* In4TeSeS2 [P3m1]: LDA mixing energy relative to In$_{2}$SeS and In$_{2}$TeS in the P3m1 structure 4.787 meV per atom